DFT results

compound	case	method	remark	result
aminated m-HfO2(001) (3.8 μ-NH2 and 3.8 μ-OH per nm²)	reaction N-H* + HfCl4 → N-HfCl3* + HCl at a full inhibitor layer of aniline (bound by aniline + NH2* → C6H6N* + NH3; 3.8 per nm²), less one molecule per cell,, 1.06 nm² cell	optB88-vdW//r2SCAN+rVV10	not checked against measurements; the slab has a lower form	transition-state level, with the zero of energy at the separated reactants -0.39 eV; reaction barrier from the adsorbed state 1.41 eV; transition-state destabilization by the inhibitor (positive if raised), inhibited minus uninhibited surface at their respective best sites 0.27 eV; E(adsorbed products) − E(separated reactants) -0.83 eV; overall reaction energy, separated reactants to separated products -0.50 eV
pristine TiN(100)	reaction [C3H3N2]* + Ru(EtCp)2 → EtCp* + [C3H3N2]Ru(EtCp)* (Ru(EtCp)2 = bis(ethylcyclopentadienyl)ruthenium) at a full inhibitor layer of imidazole (bound by imidazole → C3H3N2* + ½ H2; 3.9 per nm²), 1.78 nm² cell	r2SCAN+rVV10	not checked against measurements; from a constrained structure, not a true saddle; other bonds change too	transition-state level, with the zero of energy at the separated reactants 0.83 eV; reaction barrier from the adsorbed state 1.73 eV
Cu (111), bare	reaction [C6H6N]* + Ta(NtBu)(NMe2)3 → NMe2* + [C6H6N]Ta(NtBu)(NMe2)2 (Ta(NtBu)(NMe2)3 = (tert-butylimido)tris(dimethylamido)tantalum) at a full inhibitor layer of aniline (bound by aniline → C6H6N* + ½ H2; 5.4 per nm²), 1.48 nm² cell	optB88-vdW//r2SCAN+rVV10	not checked against measurements; a surface atom is drawn up, over an unknown barrier; an inhibitor lifts off the surface, over an unknown barrier; from a constrained structure, not a true saddle; the products lie above the transition state	transition-state level, with the zero of energy at the separated reactants 0.58 eV
bare W(110)	reaction Ta(NtBu)(NMe2)3 → Ta(NtBu)(NMe2)2* + NMe2* (Ta(NtBu)(NMe2)3 = (tert-butylimido)tris(dimethylamido)tantalum) at a full inhibitor layer of aniline (bound by aniline → C6H6N* + ½ H2; 2.7 per nm²), less one molecule per cell,, 1.48 nm² cell	r2SCAN+rVV10	not checked against measurements	transition-state level, with the zero of energy at the separated reactants -0.26 eV; transition-state destabilization by the inhibitor (positive if raised), inhibited minus uninhibited surface at their respective best sites 4.07 eV; E(adsorbed products) − E(separated reactants) -1.07 eV